DFT results

## La$_{2}$Cu$_{3}$Ga$_{5}$ in No. 99
r²SCAN results
energy of formation: -0.5 eV per atom

## GaS (gallium monosulfide) in No. 166
HSE06+D3 results
energy of formation: -0.8 eV per atom
experiment: GaS (P63/mmc): formation enthalpy = -194.1 kJ/mol, or -1.006 eV/atom (298 K)

## LaYNb$_{2}$O$_{2}$N$_{4}$ in No. 26
HSE results
energy of formation: -2.0 eV per atom

## HfZnGa2 in P4/mmm
r²SCAN results
energy of formation: -0.4 eV per atom

## Pd$_{3}$Pt$_{5}$Se$_{8}$ in No. 10
HSE results
energy of formation: -0.5 eV per atom

## Au$_{2}$GaSb in No. 187
r²SCAN results
energy of formation: -0.1 eV per atom

## CdAu$_{2}$SiS$_{4}$ in No. 81
r²SCAN results
energy of formation: -0.5 eV per atom

## Fe$_{7}$GaAl$_{4}$ in No. 164
r²SCAN results
energy of formation: -0.2 eV per atom

## Fr4SF2 in Cmmm
r²SCAN+rVV10 results
energy of formation: -2.0 eV per atom

## Li$_{2}$AlNbO$_{4}$ in No. 194
r²SCAN results
energy of formation: -2.8 eV per atom

## PbCuScS$_{3}$ in No. 63
r²SCAN results
energy of formation: -1.2 eV per atom

## RuOsB$_{4}$ in No. 187
r²SCAN results
energy of formation: -0.3 eV per atom

## Li$_{2}$CuVS$_{4}$ in No. 111
HSE results
energy of formation: -1.1 eV per atom

## Ti$_{12}$Ir$_{3}$Si in No. 202
GGA-PBEsol results
energy of formation: -0.6 eV per atom

## Ta$_{3}$Co$_{2}$Ni$_{4}$Zn$_{3}$ in No. 164
r²SCAN results
energy of formation: -0.2 eV per atom

## Na$_{4}$CrSbO$_{6}$ in No. 5
r²SCAN+U results
energy of formation: -2.0 eV per atom

## CuNOF$_{4}$ in No. 108
r²SCAN+U+rVV10 results
energy of formation: -1.1 eV per atom

## V6PdBe in Pm-3
r²SCAN results
energy of formation: -0.1 eV per atom

## Cd$_{2}$SiTe$_{4}$ in No. 82
r²SCAN+rVV10 results
energy of formation: -0.3 eV per atom

## HgTiO$_{3}$ (mercury titanate) in No. 161
r²SCAN results
energy of formation: -2.1 eV per atom

## Ga$_{2}$SnTe$_{4}$ in No. 79
r²SCAN+rVV10 results
energy of formation: -0.3 eV per atom

## Rb$_{4}$Pd$_{2}$PoSe$_{2}$S in No. 25
vdW-DF3-opt2 results
energy of formation: -0.8 eV per atom

## trigonal NaSc(SeO3)2 in P-3
r²SCAN+rVV10 results
energy of formation: -1.8 eV per atom

## Cs2AuCdAlSiP4 in P2
r²SCANh results
energy of formation: -0.6 eV per atom